1. NaCuS2 in Pnnm: r²SCAN shifted to the HSE06 gap index of refraction at 589 nm 5.20